Simulation summary

In4SnSb2Se (I-42m) was studied in r2SCAN, where its elastic constant C44 equals 26.10 GPa, its Poisson's ratio (Hill average) equals 0.294, its longitudinal speed of sound in a polycrystal equals 3.538 km/s, its transverse speed of sound in a polycrystal equals 1.912 km/s and its elastic Debye temperature equals 195.6 K. Within MACE-MPA-0 (machine-learned potential), the Ti-Mn-Fe-Cu compound Ti10Mn8FeCu (I4/mmm) is found to have an elastic constant C44 of 51.63 GPa, a Poisson's ratio (Hill average) of 0.322, a longitudinal speed of sound in a polycrystal of 6.188 km/s, a transverse speed of sound in a polycrystal of 3.171 km/s and an elastic Debye temperature of 446.3 K. Within PET-OMat-S (machine-learned potential), the Mg-Sc-Al compound Mg2ScAl (I4/mmm) is found to have an elastic constant C44 of 46.48 GPa, a Poisson's ratio (Hill average) of 0.240, a longitudinal speed of sound in a polycrystal of 6.371 km/s, a transverse speed of sound in a polycrystal of 3.724 km/s and an elastic Debye temperature of 445.8 K. Within PET-OMat-S (machine-learned potential), WCo2Zn (P4/mmm) is found to have an elastic constant C44 of 134.2 GPa, a Poisson's ratio (Hill average) of 0.295, a longitudinal speed of sound in a polycrystal of 5.197 km/s, a transverse speed of sound in a polycrystal of 2.803 km/s and an elastic Debye temperature of 401.4 K. Within PET-OMat-S (machine-learned potential), HoTeH (P-6m2) (remark: not the ground state) is found to have an elastic constant C44 of 62.36 GPa, a Poisson's ratio (Hill average) of 0.212, a longitudinal speed of sound in a polycrystal of 4.035 km/s, a transverse speed of sound in a polycrystal of 2.439 km/s and an elastic Debye temperature of 299.6 K. Within MACE-MPA-0 (machine-learned potential), the Ti-V-Ru compound Ti3VRu4 (P4/mmm) is found to have an elastic constant C44 of 88.93 GPa, a Poisson's ratio (Hill average) of 0.323, a longitudinal speed of sound in a polycrystal of 6.520 km/s, a transverse speed of sound in a polycrystal of 3.331 km/s and an elastic Debye temperature of 457.4 K. Within HSE06, HfPdCdAl (F-43m) is found to have an elastic constant C44 of 46.93 GPa and a Poisson's ratio (Hill average) of 0.417. Within SevenNet-0 (machine-learned potential), Ag5SnSb (silver tin antimonide) (P4/mmm) (remark: doubtful: it relaxed to a cell whose proportions differ from the given one's by over 8%) is found to have an elastic constant C44 of 16.50 GPa, a Poisson's ratio (Hill average) of 0.407, a longitudinal speed of sound in a polycrystal of 3.171 km/s, a transverse speed of sound in a polycrystal of 1.255 km/s and an elastic Debye temperature of 152.4 K. Within PET-OMAD-S (machine-learned potential), the Y-Zn-Tl compound Y2Zn2Tl (P4/mbm) is found to have an elastic constant C44 of 48.98 GPa, a Poisson's ratio (Hill average) of 0.262, a longitudinal speed of sound in a polycrystal of 3.800 km/s, a transverse speed of sound in a polycrystal of 2.159 km/s and an elastic Debye temperature of 254.5 K. Fe2Co3Ga (P-3m1) was studied in MACE-MPA-0 (machine-learned potential), where its elastic constant C44 equals 87.87 GPa, its Poisson's ratio (Hill average) equals 0.290, its longitudinal speed of sound in a polycrystal equals 6.361 km/s, its transverse speed of sound in a polycrystal equals 3.458 km/s and its elastic Debye temperature equals 504.9 K. tetradymite-type Sb2SeTe2 was studied in rVV10, where its elastic constant C44 equals 21.42 GPa and its Poisson's ratio (Hill average) equals 0.254. BAl4N2P3 (I-4m2) was studied in MACE-MPA-0 (machine-learned potential), where its elastic constant C44 equals 76.73 GPa, its Poisson's ratio (Hill average) equals 0.298, its Vickers hardness (empirical estimate) equals 8.378 GPa, its longitudinal speed of sound in a polycrystal equals 8.298 km/s, its transverse speed of sound in a polycrystal equals 4.452 km/s and its elastic Debye temperature equals 611.0 K. Within PET-MAD-S 1.6 (machine-learned potential), CsMg4N2As (P4/mmm) is found to have an elastic constant C44 of 7.34 GPa and a Poisson's ratio (Hill average) of 0.238. Within PET-OMat-S (machine-learned potential), Mg2BeCd3Te6 (magnesium beryllium cadmium telluride) (P3m1) is found to have an elastic constant C44 of 12.18 GPa, a Poisson's ratio (Hill average) of 0.338, a longitudinal speed of sound in a polycrystal of 3.366 km/s, a transverse speed of sound in a polycrystal of 1.667 km/s and an elastic Debye temperature of 172.8 K. Within SevenNet-0 (machine-learned potential), Rb3SeO4F (I4/mcm) is found to have an elastic constant C44 of 16.33 GPa, a Poisson's ratio (Hill average) of 0.272, a longitudinal speed of sound in a polycrystal of 3.272 km/s, a transverse speed of sound in a polycrystal of 1.833 km/s and an elastic Debye temperature of 222.2 K. CdHg3Zn4Te8 (cadmium mercury zinc telluride) (P3m1) was studied in SevenNet-0 (machine-learned potential), where its elastic constant C44 equals 9.74 GPa, its Poisson's ratio (Hill average) equals 0.370, its longitudinal speed of sound in a polycrystal equals 2.799 km/s, its transverse speed of sound in a polycrystal equals 1.271 km/s and its elastic Debye temperature equals 133.1 K. Ir2Ag3 (R-3m) was studied in SevenNet-l3i5 (machine-learned potential), where its elastic constant C44 equals 17.43 GPa, its Poisson's ratio (Hill average) equals 0.384, its longitudinal speed of sound in a polycrystal equals 3.774 km/s, its transverse speed of sound in a polycrystal equals 1.638 km/s and its elastic Debye temperature equals 216.5 K. Co8Ga (I4/mmm) was studied in MACE-MPA-0 (machine-learned potential), where its elastic constant C44 equals 122.0 GPa, its Poisson's ratio (Hill average) equals 0.296, its longitudinal speed of sound in a polycrystal equals 5.752 km/s, its transverse speed of sound in a polycrystal equals 3.097 km/s and its elastic Debye temperature equals 459.4 K. Hf5Ga2N3 (hafnium gallium nitride) (R-3m) was studied in PET-MAD-S 1.6 (machine-learned potential), where its elastic constant C44 equals 129.9 GPa, its Poisson's ratio (Hill average) equals 0.227, its longitudinal speed of sound in a polycrystal equals 5.110 km/s, its transverse speed of sound in a polycrystal equals 3.035 km/s and its elastic Debye temperature equals 408.8 K. the Co-Ni-Cu compound CoNi2Cu2 (P-3m1) was studied in MACE-MPA-0 (machine-learned potential), where its elastic constant C44 equals 63.37 GPa, its Poisson's ratio (Hill average) equals 0.309, its longitudinal speed of sound in a polycrystal equals 5.644 km/s, its transverse speed of sound in a polycrystal equals 2.965 km/s and its elastic Debye temperature equals 439.2 K. the Mo-Zn compound Mo3Zn (Pm-3n) was studied in HISS (remark: doubtful: the k-mesh, or the interpolation on it, may be too coarse), where its elastic constant C44 equals -75.74 GPa. Within MACE-MPA-0 (machine-learned potential), NpCuAsO (P4/nmm) is found to have an elastic constant C44 of 52.59 GPa, a Poisson's ratio (Hill average) of 0.296, a longitudinal speed of sound in a polycrystal of 3.896 km/s, a transverse speed of sound in a polycrystal of 2.097 km/s and an elastic Debye temperature of 277.8 K. Within SevenNet-0+D3(BJ) (machine-learned potential), CdHfF6 (P4/mmm) is found to have an elastic constant C44 of 3.77 GPa and a Poisson's ratio (Hill average) of 0.309. La2CoNiC (P4/mmm) was studied in MACE-MPA-0 (machine-learned potential), where its elastic constant C44 equals 4.31 GPa and its Poisson's ratio (Hill average) equals 0.381.